Simulation summary

Q: What does r2SCAN shifted to the HSE06 gap give for barium platinum oxide (Ba$_2$PtO$_3$) (space group Immm)?
A: The calculated absorption onset energy minus bandgap is 0.65 eV, the direct absorption edge (α = 10 μm⁻¹) is 3.57 eV, the 589 nm absorption coefficient due to k-conserving transitions is 0.31 per μm and the theoretical maximum power conversion efficiency of a 0.5 μm thick solar cell from direct absorption is 12.9 %.

Task: estimate the r2SCAN+rVV10 shifted to the HSE06 gap result for thallium actinium iodide (TlAcI) (space group P$\bar{3}$m1).
Answer: calculated absorption onset energy minus bandgap 0.55 eV, direct absorption edge (α = 10 μm⁻¹) 1.59 eV, 589 nm absorption coefficient due to k-conserving transitions 60 per μm and theoretical maximum power conversion efficiency of a 0.5 μm thick solar cell from direct absorption 13.4 %

Task: estimate the r2SCAN shifted to the HSE06 gap result for wurtzite CdO (space group P63mc).
Answer: calculated absorption onset energy minus bandgap 0.00 eV, direct absorption edge (α = 10 μm⁻¹) 1.66 eV, 589 nm absorption coefficient due to k-conserving transitions 13 per μm and theoretical maximum power conversion efficiency of a 0.5 μm thick solar cell from direct absorption 33.0 %

Task: estimate the r2SCAN+rVV10 shifted to the HSE06 gap result for Ba(O2)F3 (space group P-1).
Answer: calculated absorption onset energy minus bandgap 0.01 eV, direct absorption edge (α = 10 μm⁻¹) 2.93 eV, 589 nm absorption coefficient due to k-conserving transitions 0.00 per μm and theoretical maximum power conversion efficiency of a 0.5 μm thick solar cell from direct absorption 8.9 %

Task: estimate the r2SCAN+rVV10 shifted to the HSE06 gap result for Au4ICl3 (space group Cmm2).
Answer: calculated absorption onset energy minus bandgap 0.57 eV, direct absorption edge (α = 10 μm⁻¹) 3.55 eV, 589 nm absorption coefficient due to k-conserving transitions 0.00 per μm and theoretical maximum power conversion efficiency of a 0.5 μm thick solar cell from direct absorption 5.3 %

Task: estimate the r2SCAN shifted to the HSE06 gap result for silver vanadium sulfide (Ag$_3$V$_4$S$_8$) (space group Cm).
Answer: calculated absorption onset energy minus bandgap 0.06 eV, direct absorption edge (α = 10 μm⁻¹) 1.54 eV, 589 nm absorption coefficient due to k-conserving transitions 28 per μm and theoretical maximum power conversion efficiency of a 0.5 μm thick solar cell from direct absorption 31.5 %

Q: What does r2SCAN+rVV10 shifted to the HSE06 gap give for thallium lead gold bromide (Tl$_2$PbAuBr$_6$) (space group P$\bar{1}$)?
A: The calculated absorption onset energy minus bandgap is 0.18 eV, the direct absorption edge (α = 10 μm⁻¹) is 0.97 eV, the 589 nm absorption coefficient due to k-conserving transitions is 2.6 per μm and the theoretical maximum power conversion efficiency of a 0.5 μm thick solar cell from direct absorption is 22.9 %.

Task: estimate the r2SCAN+rVV10 shifted to the HSE06 gap result for C$_{13}$H$_{13}$ClN$_2$O (space group P$\bar{1}$).
Answer: calculated absorption onset energy minus bandgap 0.09 eV, direct absorption edge (α = 10 μm⁻¹) 2.56 eV, 589 nm absorption coefficient due to k-conserving transitions 0.00 per μm and theoretical maximum power conversion efficiency of a 0.5 μm thick solar cell from direct absorption 11.1 %

Task: estimate the r2SCAN shifted to the HSE06 gap + SOC result for YBiO2Se (space group P21/m).
Answer: calculated absorption onset energy minus bandgap 0.31 eV, direct absorption edge (α = 10 μm⁻¹) 2.96 eV, 589 nm absorption coefficient due to k-conserving transitions 0.00 per μm and theoretical maximum power conversion efficiency of a 0.5 μm thick solar cell from direct absorption 6.3 %

Task: estimate the r2SCAN shifted to the HSE06 gap result for LiNb7O12 (space group P21/c).
Answer: calculated absorption onset energy minus bandgap 0.07 eV, direct absorption edge (α = 10 μm⁻¹) 0.80 eV, 589 nm absorption coefficient due to k-conserving transitions 14 per μm and theoretical maximum power conversion efficiency of a 0.5 μm thick solar cell from direct absorption 20.3 %

Q: What does r2SCAN+rVV10 shifted to the HSE06 gap give for Sr2SnBiAs (space group P21/m)?
A: The calculated absorption onset energy minus bandgap is 0.51 eV, the direct absorption edge (α = 10 μm⁻¹) is 1.74 eV, the 589 nm absorption coefficient due to k-conserving transitions is 29 per μm and the theoretical maximum power conversion efficiency of a 0.5 μm thick solar cell from direct absorption is 7.6 %.

Q: What does r2SCAN+rVV10 shifted to the HSE06 gap give for magnesium beryllium tin arsenide (MgBeSn$_2$As$_4$) (space group I$\bar{4}$)?
A: The calculated absorption onset energy minus bandgap is 0.09 eV, the direct absorption edge (α = 10 μm⁻¹) is 2.20 eV, the 589 nm absorption coefficient due to k-conserving transitions is 7.9 per μm and the theoretical maximum power conversion efficiency of a 0.5 μm thick solar cell from direct absorption is 30.4 %.

Task: estimate the r2SCAN+rVV10 shifted to the HSE06 gap result for C14H16B2F4N4 (space group P21/c).
Answer: calculated absorption onset energy minus bandgap 0.08 eV, direct absorption edge (α = 10 μm⁻¹) 2.58 eV, 589 nm absorption coefficient due to k-conserving transitions 0.00 per μm and theoretical maximum power conversion efficiency of a 0.5 μm thick solar cell from direct absorption 10.2 %

Q: What does r2SCAN+U shifted to the HSE06 gap give for Mo2O2(PO4)(P2O7) (space group Cc)?
A: The calculated absorption onset energy minus bandgap is 0.03 eV, the direct absorption edge (α = 10 μm⁻¹) is 1.62 eV, the 589 nm absorption coefficient due to k-conserving transitions is 0.00 per μm and the theoretical maximum power conversion efficiency of a 0.5 μm thick solar cell from direct absorption is 10.8 %.

Task: estimate the r2SCAN+rVV10 shifted to the HSE06 gap result for CrSiTe$_3$ (space group R$\bar{3}$).
Answer: calculated absorption onset energy minus bandgap 0.48 eV, direct absorption edge (α = 10 μm⁻¹) 1.51 eV, 589 nm absorption coefficient due to k-conserving transitions 21 per μm and theoretical maximum power conversion efficiency of a 0.5 μm thick solar cell from direct absorption 19.0 %

Task: estimate the r2SCAN shifted to the HSE06 gap result for protactinium americium oxide (Pa$_2$AmO$_7$) (space group R$\bar{3}$m).
Answer: calculated absorption onset energy minus bandgap 0.28 eV, direct absorption edge (α = 10 μm⁻¹) 2.87 eV, 589 nm absorption coefficient due to k-conserving transitions 0.00 per μm and theoretical maximum power conversion efficiency of a 0.5 μm thick solar cell from direct absorption 10.9 %

Q: What does r2SCAN+U shifted to the HSE06 gap give for calcium cobalt iron oxide (Ca$_6$Co$_3$FeO$_{12}$) (space group C2)?
A: The calculated absorption onset energy minus bandgap is 0.18 eV, the direct absorption edge (α = 10 μm⁻¹) is 3.64 eV, the 589 nm absorption coefficient due to k-conserving transitions is 0.00 per μm and the theoretical maximum power conversion efficiency of a 0.5 μm thick solar cell from direct absorption is 7.2 %.

Task: estimate the r2SCAN+rVV10 shifted to the HSE06 gap result for hexagonal GaTe.
Answer: calculated absorption onset energy minus bandgap 1.08 eV, direct absorption edge (α = 10 μm⁻¹) 2.93 eV, 589 nm absorption coefficient due to k-conserving transitions 1.1 per μm and theoretical maximum power conversion efficiency of a 0.5 μm thick solar cell from direct absorption 10.3 %

Task: estimate the r2SCAN+U shifted to the HSE06 gap result for Cr$_7$(PO$_4$)$_6$ (space group P$\bar{1}$).
Answer: calculated absorption onset energy minus bandgap 0.51 eV, direct absorption edge (α = 10 μm⁻¹) 5.54 eV, 589 nm absorption coefficient due to k-conserving transitions 0.00 per μm and theoretical maximum power conversion efficiency of a 0.5 μm thick solar cell from direct absorption 6.6 %

Q: What does r2SCAN shifted to the HSE06 gap give for BaIr$_4$In$_2$Sn$_4$ intermetallic (space group I$\bar{4}$2m)?
A: The calculated absorption onset energy minus bandgap is 0.24 eV, the direct absorption edge (α = 10 μm⁻¹) is 1.12 eV, the 589 nm absorption coefficient due to k-conserving transitions is 36 per μm and the theoretical maximum power conversion efficiency of a 0.5 μm thick solar cell from direct absorption is 8.8 %.

Q: What does r2SCAN shifted to the HSE06 gap give for NaPtAtO$_6$ (space group P312)?
A: The calculated absorption onset energy minus bandgap is 0.37 eV, the direct absorption edge (α = 10 μm⁻¹) is 2.25 eV, the 589 nm absorption coefficient due to k-conserving transitions is 0.00 per μm and the theoretical maximum power conversion efficiency of a 0.5 μm thick solar cell from direct absorption is 14.5 %.

Q: What does r2SCAN+rVV10 shifted to the HSE06 gap give for ErMo(CN)₈·4H₂O (space group P4/nmm) (remark: 4f levels left out)?
A: The calculated absorption onset energy minus bandgap is 0.06 eV, the direct absorption edge (α = 10 μm⁻¹) is 2.40 eV, the 589 nm absorption coefficient due to k-conserving transitions is 0.00 per μm and the theoretical maximum power conversion efficiency of a 0.5 μm thick solar cell from direct absorption is 2.9 %.

Q: What does r2SCAN shifted to the HSE06 gap give for barium europium titanium oxide (BaEu$_2$Ti$_2$O$_7$) (space group I4/mmm)?
A: The calculated absorption onset energy minus bandgap is 0.23 eV, the direct absorption edge (α = 10 μm⁻¹) is 0.86 eV, the 589 nm absorption coefficient due to k-conserving transitions is 13 per μm and the theoretical maximum power conversion efficiency of a 0.5 μm thick solar cell from direct absorption is 14.4 %.

Q: What does r2SCAN+U shifted to the HSE06 gap give for titanium vanadium oxide (TiV$_2$O$_6$) (space group Cm)?
A: The calculated absorption onset energy minus bandgap is 0.11 eV, the direct absorption edge (α = 10 μm⁻¹) is 2.90 eV, the 589 nm absorption coefficient due to k-conserving transitions is 0.00 per μm and the theoretical maximum power conversion efficiency of a 0.5 μm thick solar cell from direct absorption is 7.4 %.